Within PBEsol, BScSi (space group I41md) is found to have a calculated Eg of 0.00 eV.
BaSb2Se4 (space group P21/c) was studied in r²SCAN, where its ion-clamped dielectric constant equals 9.67.
Within PBEsol, O7PVZr (space group P-3) is found to have an ion-clamped dielectric constant of 3.37, a lowest optical phonon frequency ω_opt(Γ) of 31 cm^-1, a highest Γ-point phonon frequency including LO–TO splitting of 1150 cm^-1, a maximum principal value of the zirconium Born effective charge tensor of 7.79 e and a largest principal refractive index of 1.84.
Within r²SCAN, of the electrons alone, at long wavelengths, Be(N3)Br (space group P2/c) is found to have a refractive index anisotropy (Δn) of 0.261 and a refractive index (RI) of 1.755.
KSr2TaO5 (space group Immm) was studied in HSE06, where its calculated Eg equals 4.93 eV.
Within HSE06, cubic double perovskite Ba2BiO6Y is found to have a calculated Eg of 4.05 eV.
rock-salt CTi was studied in r²SCAN+rVV10, where its heat of formation equals -1.01 eV/atom. Experimentally, it has a formation enthalpy of -185 kJ/mol, or -0.959 eV/atom (NaCl type, 298 K).
Within r²SCAN, Al2CoLi (space group Fm-3m) is found to have a maximum local magnetic moment of 0.45 Bohr magnetons, a magnetisation μ0M of 0.00 T, a magnitude of the spin polarisation of the Fermi-level density of states of 0.0 % and a ferromagnetic stabilization energy relative to the lowest competing magnetic order of -6 meV per magnetic atom.
BaMg3Zn2 (space group P6/mmm) was studied in r²SCAN, where its crystallographic density Dx equals 3.75 g cm⁻³, its energy relative to competing phases equals 24 meV atom⁻¹, its cohesion energy equals 1.82 eV/atom and its density of states at the Fermi energy equals 0.61 per eV per atom.
Within r²SCAN, Be3OsV2 (space group P63/mmc) is found to have an atomic volume of 11.1 Å^3/atom.
AuRhTh (space group P4/nmm) was studied in PBE, where its heat of formation equals -0.81 eV/atom.
KN4ReZn2 (space group P3) was studied in r²SCAN, where its atomic volume equals 16.3 Å^3/atom.
BaGe3 (space group Pm-3m) (wavelength: 800, thickness: 10) was studied in PBEsol, from the optical spectrum, where its Drude plasma frequency equals 4.76 eV.
Within r²SCAN, K2Be2TeS4 (space group C2/m) is found to have a heat of formation of -1.02 eV/atom.
P2RbS6Sb (space group P21) was studied in r²SCAN+rVV10 (remark: without LO-TO splitting), where its ω_max(Γ) equals 667 cm^-1.
Within r²SCAN, skutterudite Ir2Se3Sn3 (space group R-3) is found to have an atomic volume of 22.9 Å^3/atom.
Within r²SCAN+rVV10, InSiHS (space group P21/m) is found to have a heat of formation of -0.31 eV/atom.
beta-O3PbTe was studied in r²SCAN, where its calculated minimum direct energy gap equals 3.49 eV.
LiO4PV (space group Pnma) was studied in r²SCAN+U, where its crystallographic density Dx equals 3.48 g cm⁻³ and its energy relative to competing phases equals 12 meV atom⁻¹.
Within HSE06, AuCa3Na2Sb3 (space group Amm2) is found to have a total magnetic moment per atom of 0.00 Bohr magnetons per atom.
Within r²SCAN, Pt2Y5 (space group C2/c) is found to have a total magnetic moment per atom of 0.00 Bohr magnetons per atom.
I3Rh (space group P-1) was studied in r²SCAN+rVV10, where its total magnetic moment per atom equals 0.00 Bohr magnetons per atom.
Within PET-MAD, B4RhY (space group Cmmm) (temperature: 1200) is found to have a mean CLTE, 300 K to 1200 K (MD, universal potential) of 9.4 ppm/°C and a max-to-min spread Δα of the unit-cell axial expansivities between 300 and 1200 K in MD simulations using a universal potential of 3.9 ppm/°C.
IrTi2 (space group I4/mmm) was studied in PBEsol with the coupling to phonons, where its electronic heat capacity coefficient γel equals 3.29 mJ/(mol K²).